DFT results

Q: What does r2SCAN ΔSCF on r2SCAN+rVV10 geometries give for a surface Ru atom (bonded to 6 Al and 4 Ru, and to F of the adsorbate; level with the adsorbate-free surface's top heavy atom; one of 3 alike) beside reacted SF4 (split into FS (on Ru), F (on Al) and 2 × F (on Al and Ru)) on bare RuAl(110) (coverage 1.00 per nm²) (remark: its lab check passed, but had no case like this; its calibration, in a metal, may not carry over; other products may be lower)?
A: The Ru 3d5/2 core-level binding energy relative to E_F (calibrated against one experimental peak) is 278.47 eV.

Task: estimate the r2SCAN ΔSCF on r2SCAN+rVV10 geometries result for a surface Ru atom (bonded to H and 9 Ru, and to C of the adsorbate; 0.1 Å above the adsorbate-free surface's top heavy atom; one of 4 alike) beside reacted HfCp2Me2 (split into C11H13Hf (on Ru) and CH3 (on Ru)) on pristine Ru(0001) (areal coverage of 0.99 per square nanometer) (remark: its lab check passed, but had no case like this; other products may be lower).
Answer: Ru 3d5/2 core-level binding energy relative to E_F (calibrated against one experimental peak) 279.71 eV, Ru 3d5/2 chemical shift referenced to the substrate's own Ru 3d5/2 line -0.28 eV, initial-state Ru 3d5/2 chemical shift referenced to the substrate signal -0.24 eV and final-state contribution to the Ru 3d5/2 core-level shift relative to the substrate peak -0.04 eV

Q: What does r2SCAN ΔSCF on r2SCAN+rVV10 geometries give for clean RuO2(110) (remark: its calibration, in a metal, may not carry over)?
A: The ruthenium 3d5/2 photoemission binding energy E_b of the bulk interior line, on a Fermi-referenced scale anchored to one measured line is 280.87 eV.

Task: estimate the PBEsol ΔSCF on r2SCAN+rVV10 geometries result for a Ru atom (in O3Ru; bonded to 3 O, and to Ir of the surface) of reacted RuO4 (split into O3Ru (on Ir) and O (on Ir)) on pristine Ir(111) (areal coverage of 0.98 per square nanometer) (remark: its lab check passed, but had no case like this; its calibration, in a metal, may not carry over; other products may be lower; less sure for a transition metal in a compound).
Answer: Ru 3d5/2 core-level binding energy relative to E_F (calibrated against one experimental peak) 281.69 eV